DFT results

Q: What does DD-RSH-CAM give for Sb at the Se position (Sb_Se) in cristobalite-like GeSe2 (I-42d, tetragonal) (remark: this method missed its lab check on levels)?
A: The emission FWHM at 300 K for hole capture in charge state -1 is 0.27 eV.